Calculated properties

According to OFR2, CrMoP2 (P-3m1, trigonal) has a density of states N(E) averaged over approximately EF ± 0.4 eV of 0.545 states/eV per atom.
At the PET-OMat-S (machine-learned potential) level, Hf2Ir5Mn (Amm2) (remark: without LO-TO splitting) shows a highest optical phonon frequency at Γ of 230 cm^-1.
At the DFT-LDA level, Au2Nb3V (P-1, triclinic) shows a calculated Eg of 0.00 eV.
According to hybrid DFT (HSE06), CS2Sc4Se (P-1, triclinic) (-2.4% biaxial strain in the (001) plane) has a density of states N(E) averaged over approximately EF ± 0.4 eV of 0.241 states/eV per atom, an elastic strain energy of 14.40 meV/atom and an average in-plane normal stress (+ tensile, − compressive) of -5.843 GPa.